When pyridine adsorbed on α-cristobalite SiO2(101) with 4.9 Cl per nm² (molecular adsorbate, areal density 0.61 nm⁻²) is calculated with r²SCAN+rVV10, the minimum nonbonded H(ads)···Cl(surf) distance is 2.81 Å.

We ran r²SCAN+rVV10 on adsorbed H2 on Si(111):Cl with every surface Si site bearing one Cl (molecular adsorbate, areal density 0.87 nm⁻²) and found that its minimum nonbonded H(ads)···Cl(surf) distance is 3.22 Å and its largest change in H–H bond distance upon adsorption is 0.002 Å.